WC gives Co substituting for Fe (site 3 of 3) in InFe3O6 [R3] (1 in 12) a total spin moment per cell of 15 μB and a maximum spin magnetic moment on a single atom of 3.773 μB.
GGA-PBEsol gives the Sb_Mg defect in MgZnSi2O6 [R3] (1 out of 4) a total spin moment per cell of 0.998 μB and a maximum spin magnetic moment on a single atom of 0.169 μB.
rev-vdW-DF2 predicts that Sb substituting for Se in W4S7Se [P3m1] (1 in 4) (remark: doubtful) has a total spin moment per cell of 0.418 μB and a maximum spin magnetic moment on a single atom of 0.052 μB.
r²SCAN predicts that the Au_Ni defect in cubic perovskite KNiF3 [Pm-3m] (1 out of 6) has a total spin moment per cell of 1 μB and a maximum spin magnetic moment on a single atom of 1.743 μB.
r²SCAN predicts that the neutral V_Si defect (site 1 of 2) in Si2SnGeO8 [Cmm2] (24 atoms per supercell) has a total spin moment per cell of 3.998 μB and a maximum spin magnetic moment on a single atom of 0.581 μB.
GGA-PBE predicts that the neutral V_Zn defect (site 1 of 3) in MgZn5O6 [R3] (24 atoms per supercell) has a total spin moment per cell of 1.922 μB and a maximum spin magnetic moment on a single atom of 0.340 μB.
r²SCAN predicts that the neutral Sb_In defect (site 6 of 6) in In6AsSb5 [P3m1] (36 atoms per supercell) (remark: doubtful) has a total spin moment per cell of 0.223 μB and a maximum spin magnetic moment on a single atom of 0.032 μB.
GGA-PBE gives a neutral Si vacancy (site 1 of 2) in Ge3Si3N8 [C2] (28-atom cell) a total spin moment per cell of 4 μB.
GGA-PBE predicts that the S_N defect (site 4 of 4) in alpha-Si3N4 (1 out of 16) (remark: doubtful: the moment doesn't fit the electron count, so bands are partly filled on this k-mesh) has a total spin moment per cell of 0.873 μB and a maximum spin magnetic moment on a single atom of 0.060 μB.
DFT-LDA predicts that a neutral N interstitial in MnS [R-3m] (28-atom cell) has a total spin moment per cell of 0.997 μB and a maximum spin magnetic moment on a single atom of 4.338 μB.
GGA-PBEsol predicts that the neutral N_i defect in InGaAl2N4 [P-42m] (32 atoms per supercell) has a total spin moment per cell of 1 μB and a maximum spin magnetic moment on a single atom of 0.224 μB.
r²SCAN predicts that the neutral V_Sn defect (site 1 of 2) in Sn2GeSiO8 [Cmm2] (24 atoms per supercell) has a total spin moment per cell of 4 μB and a maximum spin magnetic moment on a single atom of 0.501 μB.
GGA-PBE predicts that the N_O defect (site 1 of 2) in SiCO4 [C2221] (with 6.25% nitrogen) has a total spin moment per cell of 1 μB and a maximum spin magnetic moment on a single atom of 0.553 μB.
GGA-PBE gives the neutral V_N defect (site 1 of 8) in Ge5SiN8 [Pm] (28 atoms per supercell) (remark: doubtful) a total spin moment per cell of 0.255 μB and a maximum spin magnetic moment on a single atom of 0.021 μB.
GGA-PBE predicts that the F_O defect (site 2 of 3) in TiGe3O8 [Cmmm] (1 out of 16) (remark: doubtful) has a total spin moment per cell of 0.975 μB and a maximum spin magnetic moment on a single atom of 0.397 μB.
DFT-LDA predicts that As substituting for Se in Mg4TeSe3 [P-43m] (1 in 12) has a total spin moment per cell of 1 μB and a maximum spin magnetic moment on a single atom of 0.470 μB.